Ca3WO6 in R3; r2SCAN+U; density: 4.98 g/cm³; energy above competing phases: 30 meV/atom
InAlTe2 in I4/mcm, (110) surface; r2SCAN+rVV10; surface energy: 0.27 J/m²
(011) Te7Se2 surface in P2/c; DFT-r2SCAN; surface energy: 0.09 J/m²
La2NiBi6 in P-4m2; DFT-PBEsol; volume: 29.2 Å³ per atom
HgAl2SiSb4 in I-42m, gap: own, wavelength: 365, period: 100, width: 30, height: 150; Meep, on r2SCAN; wire-grid extinction ratio at 365 nm: 45.7 dB; wire-grid transmittance at 365 nm: 61 %
SrPd2Al2 in I4/mmm, wavelength: 633, thickness: 10; DFT-PBEsol; mean absorption of a small sphere in water from 400 to 700 nm: 41.6 μm² per μm³; mean absorption of a small sphere in water from 700 to 1350 nm: 3.2 μm² per μm³; mean ε2 of the transitions between bands from 800 to 2500 nm: 34.2
(010) Zn3TiVN5 surface in P2_1; DFT-r2SCAN; surface energy: 1.57 J/m²
Ba2Ge2Te5 in Pna2_1; r2SCAN+rVV10; lattice thermal conductivity along a at 300 K by the Boltzmann equation in r2SCAN: 0.80 W/(m K); lattice thermal conductivity along b at 300 K by the Boltzmann equation in r2SCAN: 0.78 W/(m K); lattice thermal conductivity along c at 300 K by the Boltzmann equation in r2SCAN: 0.90 W/(m K); free path beyond which half of the heat is carried at 300 K by the Boltzmann equation in r2SCAN: 25.3 nm; mean lattice thermal conductivity with one isotope of each element at 300 K by the Boltzmann equation in r2SCAN: 0.83 W/(m K); share of the heat-carrying phonons' scattering that is by four-phonon collisions at 300 K by the Boltzmann equation in r2SCAN: 5.8 %
LaNiC in P4_2/mmc; DFT-r2SCAN; mean linear thermal expansion at 300 K in the full quasi-harmonic approximation by r2SCAN: 6.1 10⁻⁶/K; share of the positive part of the expansion at 300 K that modes with a negative Grüneisen parameter cancel, by r2SCAN: 2 %; mismatch between 8 × 10⁻⁶/K and the mean linear thermal expansion from 300 to 1000 K by r2SCAN: 1 10⁻⁶/K
Ca2H2Te in I4/mmm; DFT-r2SCAN; bulk modulus: 45 GPa
Ba3BN3 in P212121, temperature: 900, bands: hse06, carriers: electrons, doping: 19; strained cells' stresses (r2SCAN); longitudinal modulus, as AMSET was given it: 66 GPa
LuPaO4 in P4/mmm, temperature: 300; DFT-r2SCAN; lattice thermal conductivity along c at 300 K by the Boltzmann equation in r2SCAN: 9.56 W/(m K)